First-principles data

Calculations on the gas-phase oxidative addition MoCp(CO)(NO) + H2 → MoH2Cp(CO)(NO) with PBE0-D3(BJ) on a saddle from the learned potential OrbMol-v2 (remark: not checked against measurements; DFT didn't confirm this saddle) yield an Eel(TS) − Eel(separated reactants) for singlet step 1 of 2 of -2.9 kJ mol⁻¹ and an Eel(TS) − Eel(separated reactants) for singlet step 2 of 2 of -115.4 kJ mol⁻¹.
With rev-vdW-DF2, we obtain for an adlayer of CHC on Pt(111) (1.29 nm² cell) (remark: the surface itself rearranges) an E_form per adsorbate (mean, 3.1 nm⁻², reference states CH4(g), H2(g)) of 2.99 eV, an E_form per adsorbate (mean, 4.7 nm⁻², reference states CH4(g), H2(g)) of 3.05 eV, an E_form per adsorbate (mean, 5.4 nm⁻², reference states CH4(g), H2(g)) of 3.11 eV and an E_form per adsorbate (mean, 6.2 nm⁻², reference states CH4(g), H2(g)) of 3.30 eV.